formula	symmetry	functional	result
VFe$_{4}$Rh	No. 65	DFT (r2SCAN)	unscreened plasma energy of free electrons 5.17 eV; least unscreened plasma energy over polarisations 4.45 eV; sunlight absorbed by an opaque piece 41 %; daylight through a 10 nm film 17 %; width of hyperbolic range 0.00 eV; mean interband ε2 from 800 to 2500 nm 25
Y$_{5}$TeSe$_{4}$	No. 12	r2SCAN+rVV10	unscreened plasma energy of free electrons 4.46 eV; least unscreened plasma energy over polarisations 3.80 eV; lowest plasmon 16.76 eV; plasmonic quality −ε1/ε2 at 633 nm 1.5; sunlight absorbed by an opaque piece 36 %; daylight through a 10 nm film 72 %
PtRhSe4	C2/m	r2SCAN+rVV10	unscreened plasma energy of free electrons 3.86 eV; least unscreened plasma energy over polarisations 3.04 eV; lowest plasmon 21.62 eV; sunlight absorbed by an opaque piece 48 %; daylight through a 10 nm film 23 %; width of hyperbolic range 0.00 eV
Ti$_{2}$GaB$_{2}$	No. 65	DFT (r2SCAN)	unscreened plasma energy of free electrons 3.45 eV; least unscreened plasma energy over polarisations 2.82 eV; lowest plasmon 19.69 eV; sunlight absorbed by an opaque piece 48 %; daylight through a 10 nm film 27 %; width of hyperbolic range 0.00 eV